optB88-vdW//r²SCAN+rVV10 gives the reaction ZrCp(NMe2)3 → Zr(C5H5)(NMe2)2* + NMe2* (ZrCp(NMe2)3 = (cyclopentadienyl)tris(dimethylamido)zirconium) at a full inhibitor layer of butanethiol (bound by BuSH → C4H9S* + ½ H2; 6.1 per nm²), less one molecule per cell, on clean (110) surface of tungsten (1.48 nm² cell) (remark: not checked against measurements; a surface atom is drawn up, over an unknown barrier; from a constrained structure, not a true saddle; the reference layer relaxed to a lower form) a transition-state energy referenced to the reactants at infinite separation of 5.67 eV, an activation energy from the adsorbed state of 6.51 eV and a transition-state energy difference between the inhibited and uninhibited surfaces (inhibited − uninhibited, each at its best site) of 8.23 eV.
r²SCAN+rVV10 predicts that the reaction O-H* + Hf(MeCp)2Me(OMe) → O-Hf(MeCp)2(OMe)* + CH4 (Hf(MeCp)2Me(OMe) = methoxo(methyl)bis(methylcyclopentadienyl)hafnium) at a full inhibitor layer of ethanol (bound by EtOH + OH* → C2H5O* + H2O; 5.9 per nm²) on amorphous HfO2 film surface with an areal OH density of 6.7/nm² (1.19 nm² cell) (remark: not checked against measurements; a higher saddle may lie on the way; a surface atom is drawn up, over an unknown barrier; an unconfirmed saddle; one patch of a glass that a learned potential made) has a transition-state energy referenced to the reactants at infinite separation of 2.56 eV, an activation energy from the adsorbed state of 3.40 eV and a transition-state energy difference between the inhibited and uninhibited surfaces (inhibited − uninhibited, each at its best site) of 3.18 eV.